Simulation summary

Formula	Case	Theory	Remark	Result
amorphous Ga-Zn mixed oxide with a molar Ga-to-Zn ratio of 1:2	Zn atom (bonded to 3 O and 2 H; to 4 O without the defect; 1.70 Å from the defect) at an O vacancy holding two H (charge 0; as two H on metals; the missing O was bonded to 2 Ga and 1 Zn; nearest metals Zn at 1.7 Å, Ga at 2.3 Å, Ga at 2.3 Å, Zn at 3.4 Å and Ga at 3.4 Å)	LAK on r2SCAN geometries	such values missed their lab check; a learned potential made the glass	⁶⁷Zn NMR quadrupolar coupling parameter C_Q 12.3 MHz
sandwich of non-crystalline SiO2 between TaN(001) slabs (oxygen content raised by 4.0 atoms per nm²)	N atom (bonded to 6 Ta at 2.19 to 2.32 Å; 3.2 Å from the defect's centre; 2.2 Å into the electrode from the electrode's outer plane) at an N vacancy (4.4 Å into the electrode from the electrode's outer plane) in a stack	LAK ΔSCF on r2SCAN geometries	atoms' shifts narrowly missed their lab check; one small model of the interface	N 1s XPS peak position in binding energy (E_F = 0, calibrated to one measured peak) 397.87 eV; E_B(N 1s) − mean E_B(N 1s, defect-free electrode interior) -0.12 eV
substrate-free (001) film of beta-Ga2O3 (C2/m) made up of 3 cationic layers	clean slab, indexed to a 12.2 × 3.0 × 5.8 Å bulk cell	r2SCAN+rVV10	not checked against measurements; it may have no barrier to the lower form; only metastable	E − E_min (E_min: lowest energy found for this film) 76 meV per cation; magnitude of the vacuum potential step across the slab 0.39 eV
interstitial oxygen in amorphous indium gallium zinc oxide (In:Ga:Zn = 4:1:1)	site hosting a peroxo group at defect charge 0, one O neighboring Zn at 2.01 Å and In at 2.21 and 2.65 Å, its partner In at 2.20 and 2.26 Å, Fermi level at the bottom of the conduction band, with respect to 1/2 O2	HSE06 (relaxed in HSE06)	a learned potential made the glass; not checked against measurements, and a related check on crystals missed; one site in one model; includes a lasting rearrangement of the glass	formation energy in charge state -1 0.29 eV